DFT results

## orthorhombic CdBe2Te3 (Cmc2_1)
r²SCAN+rVV10 results
bulk modulus K: 54 GPa

## rhombohedral MgVO2 (R-3m)
r²SCAN+U results
remark: without scattering by spins
lattice thermal conductivity along the a axis at 300 K from the Boltzmann transport equation with r2SCAN+U: 33.14 W m-1 K-1
lattice thermal conductivity along the b axis at 300 K (BTE, r2SCAN+U): 33.14 W m-1 K-1
phonon thermal conductivity in the c direction at 300 K from the BTE with r2SCAN+U force constants: 19.76 W m-1 K-1
lattice thermal conductivity along the most conductive direction at 300 K (BTE, r2SCAN+U): 33.14 W m-1 K-1
r2SCAN+U BTE mean phonon thermal conductivity at 300 K neglecting phonon-isotope scattering: 29.97 W m-1 K-1

## rhombohedral Hf6C3N4(02-21) surface (R3)
r²SCAN results
surface formation energy: 1.77 J m⁻²

## trigonal CdCl2 (cadmium chloride) (P-3m1)
HSE06+D3 results
magnetic moment per atom: 0.00 μB per atom

## tetragonal ZnIn2GeN4 (I-4), carriers: holes
HSE06 with spin-orbit coupling where it matters, averaged at 300 K, over all directions results
direction-averaged hole mass from HSE06: 0.94 m0

## cubic Li4SiSb3(1 1 0) surface (Im-3m)
r²SCAN results
surface formation energy: 0.05 J m⁻²

## monoclinic Mo2SiTeSe5 (P2)
r²SCAN+rVV10 results
calculated Kane energy E_P of the lowest direct interband transition: 1.64 eV

## tetragonal LuNiZnSi2 (I-4m2)
r²SCAN results
r2SCAN resistivity of a square wire of width 8 nm at 300 K: 35.9 micro-ohm cm

## cubic CsSiAsTe (P-43m)
r²SCAN results
magnetic moment per atom: 0.00 μB per atom

## tetragonal ordered BeTe0.8S0.2 (I-4m2)
r²SCAN+rVV10 results
volume: 20.6 Å3/atom

## monoclinic NaScTi2O6 (C2/c)
r²SCAN results
volume: 13.3 Å3/atom

## orthorhombic CaZr2O2N2 (Cmc2_1)
rev-vdW-DF2 results
magnetic moment per atom: 0.00 μB per atom

## γ-germanium telluride (Pnma)
HSE results
calculated E_g^dir: 0.59 eV

## rhombohedral Ti3BeB5 (R32)
GGA-PBEsol results
phonon contribution to the resistivity at T = 300 K along the best-conducting axis: 6.22 micro-ohm cm
ratio of the resistivity along the least conductive direction to that along the most conductive: 1.16
electron-phonon resistivity at 77 K in the Ziman approximation: 0.19 micro-ohm cm
temperature coefficient of resistivity (TCR) due to electron-phonon scattering at 300 K: 0.538 % per K
τ_Drude(300 K): 29.9 fs
DFT-PBEsol intraband plasma frequency: 5.01 eV

## Ca2Pd2Pt2P3 (I-4m2)
Ziman's formula (on r²SCAN's electron-phonon coupling, with PBEsol's spin-orbit correction) results
temperature coefficient of resistivity (TCR) due to electron-phonon scattering at 300 K: 0.365 % per K

## rhombohedral ordered Ge0.5Si0.5As (R3m)
r²SCAN+rVV10 results
calculated E_g^dir: 1.33 eV